First-principles data

At the DFT (r2SCAN) level, indium monoarsenide (InAs) [No. 216] (under uniaxial compression along [111], all other stress components relaxed) shows a lateral strain ε$_{lat}$ normal to the plane containing the load axis and [1-10] at 0.8% longitudinal compressive strain of 0.2 %, a lateral strain ε$_{lat}$ normal to the plane containing the load axis and [1-10] at 2% longitudinal compressive strain of 0.5 %, a lateral strain ε$_{lat}$ normal to the plane containing the load axis and [1-10] at 4% longitudinal compressive strain of 1.0 %, a lateral strain ε$_{lat}$ normal to the plane containing the load axis and [1-10] at 6% longitudinal compressive strain of 1.5 %, a lateral strain ε$_{lat}$ normal to the plane containing the load axis and [1-10] at 8% longitudinal compressive strain of 2.1 % and a lateral strain ε$_{lat}$ normal to the plane containing the load axis and [1-10] at 10% longitudinal compressive strain of 2.7 %.
At the DFT (r2SCAN) level, an ordered alloy with Al substituting for 1 of 16 W atoms in wolfram (W) [No. 229] (charge-neutral W$_{15}$Al cell with Pm-3m symmetry, uniaxial tensile loading along [100], all other stress components relaxed to zero) shows a lateral strain normal to both the tensile axis and [010] at 1% elongation of -0.3 %, a lateral strain normal to both the tensile axis and [010] at 2.5% elongation of -0.7 %, a lateral strain normal to both the tensile axis and [010] at 5% elongation of -1.4 %, a lateral strain normal to both the tensile axis and [010] at 7.5% elongation of -2.1 %, a lateral strain normal to both the tensile axis and [010] at 10% elongation of -2.9 % and a lateral strain normal to both the tensile axis and [010] at 12.5% elongation of -3.7 %.